First-principles data

When an H atom (neighbours Ga at 1.62 Å (which has 4 O); nearest O at 2.45 and 2.46 Å) at an O vacancy holding one H (charge +1; as H on metal; the missing O was bonded to 3 Ga and 1 Zn; nearest metals Ga at 1.8 Å, Ga at 2.2 Å, Ga at 2.3 Å, Zn at 2.3 Å and Ga at 2.9 Å) in amorphous In-Ga-Zn oxide (In:Ga:Zn = 1:3:2) is calculated with HSE06 on r2SCAN geometries (remark: such values missed their lab check, which had only other elements; a learned potential made the glass), the ²H NMR quadrupolar coupling parameter C_Q is 0.062 MHz and the asymmetry parameter η of the electric field gradient tensor is 0.10.
We ran DFT-r2SCAN on an H atom (of a hydroxyl; nearest O at 1.011 and 1.54 Å; its O has Zn at 2.00 Å (which has 4 O), In at 2.18 Å (6 O), In at 2.26 Å (6 O)) at interstitial H (charge +1; as a hydroxyl; nearest metals Zn at 2.3 Å, In at 2.6 Å, In at 2.7 Å, In at 2.8 Å and In at 2.8 Å) in amorphous In-Zn oxide (In:Zn = 2:1) (remark: such values missed their lab check, which had only other elements; a learned potential made the glass) and found that its ²H NMR quadrupolar coupling parameter C_Q is 0.166 MHz and its asymmetry parameter η of the electric field gradient tensor is 0.09.
When an H atom (neighbours In at 1.77 Å (which has 4 O), In at 1.97 Å (5 O); nearest O at 2.50 and 2.76 Å) at an O vacancy holding one H (charge +1; as H on metal; the missing O was bonded to 2 In and 1 Ga; nearest metals In at 1.9 Å, In at 2.1 Å, Ga at 2.6 Å, Ga at 3.1 Å and Ga at 3.3 Å) in a-InGaO (In:Ga = 2:1) is calculated with HSE06 on r2SCAN geometries (remark: such values missed their lab check, which had only other elements; a learned potential made the glass), the ²H NMR quadrupolar coupling parameter C_Q is 0.068 MHz and the asymmetry parameter η of the electric field gradient tensor is 0.32.
When an H atom (neighbours In at 1.90 Å (which has 5 O), In at 1.97 Å (4 O); nearest O at 2.40 and 2.53 Å) at interstitial H (charge -1; as H on metal; nearest metals In at 1.9 Å, In at 2.0 Å, In at 3.2 Å, In at 3.4 Å and In at 3.5 Å) in amorphous In-Ga oxide (In:Ga = 3:1) is calculated with HSE06 on r2SCAN geometries (remark: such values missed their lab check, which had only other elements; a learned potential made the glass; usually not the lowest form at this charge; the sign means little, as η is near 1), the ²H NMR quadrupolar coupling parameter C_Q is 0.034 MHz and the asymmetry parameter η of the electric field gradient tensor is 0.94.
When an H atom (of a hydroxyl; nearest O at 0.971 and 2.27 Å; its O has In at 2.24 Å (which has 5 O), In at 2.31 Å (5 O), In at 2.52 Å (6 O)) at interstitial H (charge -1; as a hydroxyl; nearest metals In at 2.7 Å, In at 2.7 Å, In at 2.9 Å, In at 3.1 Å and Zn at 3.1 Å) in a-InZnO (In:Zn = 1:1) is calculated with HSE06 on r2SCAN geometries (remark: such values missed their lab check, which had only other elements; a learned potential made the glass; it may ionize in a larger cell; metals trap two of the electrons, and in HSE06 such forms are almost never as stable as charge +1; includes a lasting rearrangement of the glass), the ²H NMR quadrupolar coupling parameter C_Q is 0.290 MHz and the asymmetry parameter η of the electric field gradient tensor is 0.04.
When an H atom (of a hydroxyl; nearest O at 0.993 and 1.63 Å; its O has Ga at 1.86 Å (which has 5 O), Zn at 2.17 Å (4 O), Zn at 2.28 Å (4 O)) at interstitial H (charge -1; as a hydroxyl; nearest metals Ga at 2.4 Å, Zn at 2.5 Å, Zn at 2.5 Å, Zn at 2.6 Å and Zn at 3.0 Å) in a-GaZnO (Ga:Zn = 1:2) is calculated with DFT-r2SCAN (remark: such values missed their lab check, which had only other elements; a learned potential made the glass; it may ionize in a larger cell; metals trap two of the electrons, and in HSE06 such forms are almost never as stable as charge +1), the ²H NMR quadrupolar coupling parameter C_Q is 0.209 MHz and the asymmetry parameter η of the electric field gradient tensor is 0.07.
When an H atom (neighbours In at 1.85 Å (which has 5 O), In at 1.93 Å (5 O); nearest O at 2.48 and 2.60 Å) at interstitial H (charge -1; as H on metal; nearest metals In at 1.8 Å, In at 1.9 Å, In at 2.6 Å, Zn at 3.2 Å and In at 3.6 Å) in amorphous phase of InGaZnO4 (270 K/ps quench) is calculated with DFT-r2SCAN (remark: such values missed their lab check, which had only other elements; a learned potential made the glass; usually not the lowest form at this charge), the ²H NMR quadrupolar coupling parameter C_Q is 0.055 MHz and the asymmetry parameter η of the electric field gradient tensor is 0.40.
When an H atom (neighbours In at 1.86 Å (which has 4 O), In at 2.21 Å (5 O), In at 2.26 Å (4 O); nearest O at 2.46 and 2.70 Å) at an O vacancy holding two H (charge +2; as one H on metal and a hydroxyl; the missing O was bonded to 4 In; nearest metals In at 2.1 Å, In at 2.2 Å, In at 2.3 Å, In at 2.7 Å and In at 3.6 Å) in amorphous In-Ga-Zn-O (In:Ga:Zn = 4:1:1) is calculated with LAK on r2SCAN geometries (remark: such values missed their lab check, which had only other elements; a learned potential made the glass; includes a lasting rearrangement of the glass), the ²H NMR quadrupolar coupling parameter C_Q is 0.036 MHz and the asymmetry parameter η of the electric field gradient tensor is 0.52.
We ran HSE06 on r2SCAN geometries on an H atom (neighbours Zn at 1.66 Å (which has 3 O), Zn at 1.72 Å (2 O), Zn at 2.11 Å (3 O); nearest O at 2.70 and 2.81 Å) at an O vacancy holding two H (charge 0; as two H on metals; the missing O was bonded to 4 Zn; nearest metals Zn at 1.7 Å, Zn at 1.8 Å, Zn at 2.8 Å, Zn at 2.9 Å and Zn at 3.7 Å) in a-GaZnO (Ga:Zn = 1:5) (remark: such values missed their lab check, which had only other elements; a learned potential made the glass) and found that its ²H NMR quadrupolar coupling parameter C_Q is 0.064 MHz and its asymmetry parameter η of the electric field gradient tensor is 0.27.
When an H atom (of a hydroxyl; nearest O at 0.986 and 1.88 Å; its O has Zn at 2.07 Å (which has 5 O), In at 2.23 Å (6 O), In at 2.30 Å (6 O)) at interstitial H (charge +1; as a hydroxyl; nearest metals In at 2.3 Å, Zn at 2.5 Å, In at 2.6 Å, Zn at 3.0 Å and In at 3.1 Å) in amorphous In-Ga-Zn-O (In:Ga:Zn = 2:1:3) is calculated with LAK on r2SCAN geometries (remark: such values missed their lab check, which had only other elements; a learned potential made the glass), the ²H NMR quadrupolar coupling parameter C_Q is 0.232 MHz and the asymmetry parameter η of the electric field gradient tensor is 0.05.
When an H atom (of a hydroxyl; nearest O at 0.970 and 2.48 Å; its O has Zn at 1.95 Å (which has 4 O), Zn at 1.95 Å (4 O), Zn at 2.35 Å (4 O)) at interstitial H (charge +1; as a hydroxyl; nearest metals Zn at 2.3 Å, Zn at 2.4 Å, Zn at 2.5 Å, Zn at 2.8 Å and Zn at 3.2 Å) in amorphous Ga-Zn oxide (Ga:Zn = 1:1) is calculated with HSE06 on r2SCAN geometries (remark: such values missed their lab check, which had only other elements; a learned potential made the glass), the ²H NMR quadrupolar coupling parameter C_Q is 0.289 MHz and the asymmetry parameter η of the electric field gradient tensor is 0.04.
We ran LAK on r2SCAN geometries on an H atom (of a hydroxyl; nearest O at 0.985 and 1.66 Å; its O has Zn at 2.02 Å (which has 5 O), In at 2.29 Å (5 O), In at 2.34 Å (4 O)) at interstitial H (charge -1; as a hydroxyl; nearest metals Zn at 2.4 Å, In at 2.5 Å, In at 2.5 Å, In at 2.6 Å and In at 2.9 Å) in amorphous In-Ga-Zn-O (In:Ga:Zn = 2:3:1) (remark: such values missed their lab check, which had only other elements; a learned potential made the glass; metals trap two of the electrons, and in HSE06 such forms are almost never as stable as charge +1; includes a lasting rearrangement of the glass) and found that its ²H NMR quadrupolar coupling parameter C_Q is 0.220 MHz and its asymmetry parameter η of the electric field gradient tensor is 0.01.
We ran HSE06 on r2SCAN geometries on an H atom (neighbours In at 1.99 Å (which has 4 O), In at 2.21 Å (5 O), In at 2.36 Å (5 O); nearest O at 2.69 and 2.73 Å) at an O vacancy holding two H (charge +2; as one H on metal and a hydroxyl; the missing O was bonded to 4 In; nearest metals In at 2.1 Å, In at 2.2 Å, In at 2.3 Å, In at 2.3 Å and In at 3.4 Å) in amorphous In-Ga-Zn-O (In:Ga:Zn = 10:1:1) (remark: such values missed their lab check, which had only other elements; a learned potential made the glass) and found that its ²H NMR quadrupolar coupling parameter C_Q is 0.023 MHz and its asymmetry parameter η of the electric field gradient tensor is 0.75.
We ran LAK on r2SCAN geometries on an H atom (of a hydroxyl; nearest O at 1.010 and 1.67 Å; its O has Ga at 1.89 Å (which has 4 O), In at 2.16 Å (6 O)) at interstitial H (charge -1; as a hydroxyl; nearest metals Ga at 2.4 Å, Ga at 2.5 Å, In at 2.6 Å, Zn at 3.0 Å and In at 3.1 Å) in amorphous In-Ga-Zn-O (In:Ga:Zn = 5:1:3) (remark: such values missed their lab check, which had only other elements; a learned potential made the glass; it may ionize in a larger cell; metals trap two of the electrons, and in HSE06 such forms are almost never as stable as charge +1; includes a lasting rearrangement of the glass) and found that its ²H NMR quadrupolar coupling parameter C_Q is 0.167 MHz and its asymmetry parameter η of the electric field gradient tensor is 0.14.
When an H atom (of a hydroxyl; nearest O at 0.981 and 2.01 Å; its O has In at 2.17 Å (which has 6 O), In at 2.19 Å (5 O)) at interstitial H (charge -1; as a hydroxyl; nearest metals In at 2.6 Å, In at 2.7 Å, In at 3.0 Å, In at 3.0 Å and In at 3.1 Å) in amorphous In-Ga-Zn-O (In:Ga:Zn = 3:1:2) is calculated with HSE06 on r2SCAN geometries (remark: such values missed their lab check, which had only other elements; a learned potential made the glass; the structure isn't a minimum in HSE06; it may ionize in a larger cell; metals trap two of the electrons, and in HSE06 such forms are almost never as stable as charge +1; includes a lasting rearrangement of the glass), the ²H NMR quadrupolar coupling parameter C_Q is 0.251 MHz and the asymmetry parameter η of the electric field gradient tensor is 0.03.
We ran LAK on r2SCAN geometries on an H atom (of a hydroxyl; nearest O at 0.974 and 2.25 Å; its O has Zn at 1.97 Å (which has 4 O), Zn at 2.18 Å (4 O), In at 2.20 Å (6 O)) at interstitial H (charge -1; as a hydroxyl; nearest metals Zn at 2.5 Å, Zn at 2.6 Å, In at 2.7 Å, Ga at 3.0 Å and Zn at 3.0 Å) in amorphous In-Ga-Zn-O (In:Ga:Zn = 1:3:6) (remark: such values missed their lab check, which had only other elements; a learned potential made the glass; it may ionize in a larger cell; metals trap two of the electrons, and in HSE06 such forms are almost never as stable as charge +1; includes a lasting rearrangement of the glass) and found that its ²H NMR quadrupolar coupling parameter C_Q is 0.276 MHz and its asymmetry parameter η of the electric field gradient tensor is 0.05.
We ran HSE06 on r2SCAN geometries on an H atom (of a hydroxyl; nearest O at 0.988 and 1.80 Å; its O has Zn at 2.08 Å (which has 4 O), Zn at 2.08 Å (5 O), In at 2.18 Å (5 O)) at interstitial H (charge +1; as a hydroxyl; nearest metals Zn at 2.5 Å, Zn at 2.6 Å, Ga at 2.7 Å, In at 2.7 Å and In at 2.9 Å) in amorphous In-Ga-Zn-O (In:Ga:Zn = 2:2:1) (remark: such values missed their lab check, which had only other elements; a learned potential made the glass) and found that its ²H NMR quadrupolar coupling parameter C_Q is 0.227 MHz and its asymmetry parameter η of the electric field gradient tensor is 0.04.
When an H atom (neighbours In at 1.86 Å (which has 4 O), Zn at 2.05 Å (3 O); nearest O at 2.73 and 2.82 Å) at an O vacancy holding two H (charge +2; as one H on metal and a hydroxyl; the missing O was bonded to 2 In and 2 Zn; nearest metals In at 2.0 Å, Zn at 2.2 Å, In at 2.4 Å, Zn at 2.7 Å and Zn at 3.1 Å) in amorphous In-Ga-Zn-O (In:Ga:Zn = 3:1:1) is calculated with DFT-r2SCAN (remark: such values missed their lab check, which had only other elements; a learned potential made the glass), the ²H NMR quadrupolar coupling parameter C_Q is 0.038 MHz and the asymmetry parameter η of the electric field gradient tensor is 0.51.
We ran DFT-r2SCAN on an H atom (neighbours Ga at 1.58 Å (which has 3 O), Zn at 2.09 Å (4 O); nearest O at 2.68 and 2.85 Å) at interstitial H (charge -1; as H on metal; nearest metals Ga at 1.6 Å, Zn at 2.1 Å, Zn at 3.0 Å, In at 3.2 Å and Zn at 3.3 Å) in amorphous In-Ga-Zn-O (In:Ga:Zn = 1:1:2) (remark: such values missed their lab check, which had only other elements; a learned potential made the glass; usually not the lowest form at this charge; includes a lasting rearrangement of the glass) and found that its ²H NMR quadrupolar coupling parameter C_Q is 0.072 MHz and its asymmetry parameter η of the electric field gradient tensor is 0.13.
When an H atom (neighbours Ga at 1.71 Å (which has 3 O), In at 1.96 Å (5 O); nearest O at 2.74 and 2.80 Å) at an O vacancy holding one H (charge +1; as H on metal; the missing O was bonded to 3 In and 1 Ga; nearest metals In at 2.0 Å, Ga at 2.0 Å, In at 2.7 Å, In at 3.3 Å and Ga at 3.6 Å) in amorphous In-Ga-Zn-O (In:Ga:Zn = 2:1:1) is calculated with HSE06 on r2SCAN geometries (remark: such values missed their lab check, which had only other elements; a learned potential made the glass), the ²H NMR quadrupolar coupling parameter C_Q is 0.053 MHz and the asymmetry parameter η of the electric field gradient tensor is 0.43.
We ran HSE06 on r2SCAN geometries on an H atom (neighbours Zn at 1.69 Å (which has 3 O), In at 2.08 Å (4 O), In at 2.15 Å (4 O); nearest O at 2.64 and 2.70 Å) at an O vacancy holding one H (charge +1; as H on metal; the missing O was bonded to 2 In and 2 Zn; nearest metals Zn at 1.9 Å, In at 2.0 Å, In at 2.2 Å, Zn at 2.4 Å and Zn at 3.0 Å) in amorphous In-Ga-Zn oxide (In:Ga:Zn = 5:1:6) (remark: such values missed their lab check, which had only other elements; a learned potential made the glass) and found that its ²H NMR quadrupolar coupling parameter C_Q is 0.044 MHz and its asymmetry parameter η of the electric field gradient tensor is 0.41.
When an H atom (neighbours In at 1.82 Å (which has 4 O), In at 2.03 Å (5 O); nearest O at 2.37 and 2.47 Å) at interstitial H (charge -1; as H on metal; nearest metals In at 1.8 Å, In at 2.0 Å, In at 2.5 Å, In at 3.3 Å and In at 3.7 Å) in amorphous In2O3 is calculated with LAK on r2SCAN geometries (remark: such values missed their lab check, which had only other elements; a learned potential made the glass; usually not the lowest form at this charge), the ²H NMR quadrupolar coupling parameter C_Q is 0.051 MHz and the asymmetry parameter η of the electric field gradient tensor is 0.49.
We ran HSE06 on r2SCAN geometries on an H atom (of a hydroxyl; nearest O at 0.978 and 1.82 Å; its O has Zn at 2.01 Å (which has 4 O), Zn at 2.05 Å (5 O), In at 2.25 Å (4 O)) at interstitial H (charge -1; as a hydroxyl; nearest metals Zn at 2.3 Å, Ga at 2.5 Å, Zn at 2.6 Å, In at 2.8 Å and Zn at 2.9 Å) in amorphous In-Ga-Zn oxide (In:Ga:Zn = 4:2:3) (remark: such values missed their lab check, which had only other elements; a learned potential made the glass; it may ionize in a larger cell; metals trap two of the electrons, and in HSE06 such forms are almost never as stable as charge +1; includes a lasting rearrangement of the glass) and found that its ²H NMR quadrupolar coupling parameter C_Q is 0.256 MHz and its asymmetry parameter η of the electric field gradient tensor is 0.04.
We ran HSE06 on r2SCAN geometries on an H atom (of a hydroxyl; nearest O at 0.994 and 1.82 Å; its O has In at 2.25 Å (which has 5 O), In at 2.27 Å (6 O), In at 2.34 Å (6 O)) at interstitial H (charge -1; as a hydroxyl; nearest metals Zn at 2.6 Å, In at 2.7 Å, In at 2.8 Å, Zn at 2.9 Å and Zn at 2.9 Å) in a-InZnO (In:Zn = 1:3) (remark: such values missed their lab check, which had only other elements; a learned potential made the glass; it may ionize in a larger cell; metals trap two of the electrons, and in HSE06 such forms are almost never as stable as charge +1) and found that its ²H NMR quadrupolar coupling parameter C_Q is 0.212 MHz and its asymmetry parameter η of the electric field gradient tensor is 0.03.